Computed values

C8H10Li4O13 (C2221)
functional: HSE06
calculated smallest valence-to-conduction band separation at the same k-point: 6.44 eV
calculated band gap including spin-orbit coupling: 6.31 eV

La2Co (Pnma)
functional: r2SCAN
zz component of the Co electric-field-gradient tensor in its principal axis system: 12.2 ×10²¹ V/m²
ηQ(Co): 0.56
absolute value of the nuclear quadrupole coupling constant of cobalt: 124 MHz
highest Co NQR frequency: 25.7 MHz

Y8MnIn3 (P63mc)
functional: r2SCAN
per-atom electron population of the occupied In(5p) states: 2.6
EF-referenced center of mass of the occupied In 5p partial DOS: -1.74 eV

NiIr4 (I4/m)
functional: r2SCAN
stiffness matrix element C16: -40.3 GPa

KAcSnBr6 (P42nm)
functional: r²SCAN+rVV10
E_above_hull: 108 meV per atom
E_coh: 3.59 eV per atom
crystallographic density Dx: 4.02 g/cm^3
formation energy with SOC: -1.677 eV per atom

SrLa3Ge8 (P-4m2)
functional: r2SCAN
R at λ = 450 nm: 48 %
R at λ = 550 nm: 51 %
R at λ = 633 nm: 58 %
R at λ = 650 nm: 58 %

Sc4NiPd2Ag (R-3m)
functional: r2SCAN
Sc 3d projected DOS at the Fermi level (states/eV per Sc atom): 0.69
Ni 3d projected DOS at the Fermi level (states/eV per Ni atom): 0.52
Pd 4d projected DOS at the Fermi level (states/eV per Pd atom): 0.18
Ag 4d projected DOS at the Fermi level (states/eV per Ag atom): 0.054

Ti8Mo2Os (C2/m)
functional: r2SCAN
zz component of the Mo electric-field-gradient tensor in its principal axis system: 12.4 ×10²¹ V/m²
ηQ(Mo): 0.19
absolute value of the nuclear quadrupole coupling constant of molybdenum: 6.60 MHz
highest Mo NQR frequency: 1.97 MHz

K2Au3 (Immm)
functional: r2SCAN
⟨q_Bader⟩(K): 0.76 e
⟨q_Bader⟩(Au): -0.51 e

C10H14INO3 (P-1)
functional: r²SCAN+rVV10
cell volume per atom: 9.5 Å³ per atom

LaAu2Ga2Sn (P-3m1)
functional: r2SCAN
per-atom electron population of the occupied La(5d) states: 2.3
EF-referenced center of mass of the occupied La 5d partial DOS: -2.69 eV
per-atom electron population of the occupied La(4f) states: 0.2
EF-referenced center of mass of the occupied La 4f partial DOS: -1.80 eV
per-atom electron population of the occupied Au(5d) states: 9.6
EF-referenced center of mass of the occupied Au 5d partial DOS: -5.11 eV

TaCoNi2 (Pmmn)
functional: r2SCAN
worst-axis ρ0λ: 23.1 ×10⁻¹⁶ Ω m²

hexagonal MnPtGa
functional: r2SCAN
density of electronic states at εF: 0.30 per eV per atom

Li3Mg5GeBi3 (R3m)
functional: r²SCAN+rVV10
shortest Mg–Ge bond length: 2.71 Å
shortest Li–Ge bond length: 2.72 Å
shortest Li–Bi bond length: 2.88 Å
shortest Mg–Bi bond length: 2.88 Å

SrRhCuIn (R3m)
functional: r2SCAN
worst-axis ρ0λ: 33.0 ×10⁻¹⁶ Ω m²

LaMnNiC2 (I-4m2)
functional: r2SCAN
R at λ = 450 nm: 47 %
R at λ = 550 nm: 51 %
R at λ = 633 nm: 49 %
R at λ = 650 nm: 50 %